At the scalar-relativistic LDA level, a pair of neutral Ru and Cd atoms in vacuum (lowest electronic state found, head-on collision, by centre-of-mass energy) (remark: not checked against measurements) shows a distance of closest approach (at 1000 eV) of 0.698 Å and a distance of closest approach (at 3000 eV) of 0.501 Å.

At the scalar-relativistic ωB97M-V level, a pair of neutral Li and In atoms in vacuum (lowest electronic state found, head-on collision, by centre-of-mass energy) (remark: not checked against measurements) shows a distance of closest approach (at 1000 eV) of 0.330 Å and a distance of closest approach (at 3000 eV) of 0.1976 Å.